{"compound": "ordered MoS1.5Te0.5", "space_group": "P3m1, #156", "system": "uniaxial ε_[11-20] = +1%, ε⊥ = 0", "method": "HSE06", "calculated Eg [eV]": 0.47}
{"compound": "Li3FeCo2O6", "space_group": "C2/m, #12", "method": "r2SCAN", "net spin moment [μB/atom]": 0.42}